First-principles data

According to PBEsol on r2SCAN+rVV10 geometries, Ruddlesden-Popper Sr5Ti4O13 ((001) film clamped to the lattice of SrVO3, space group Ccce, the ideal Ruddlesden-Popper cell's axes a ≤ b) (remark: not checked against measurements) has a mean Born effective charge of O along a of -3.21 e, a mean Born effective charge of O along b of -3.21 e and a mean Born effective charge of O along c of -2.91 e.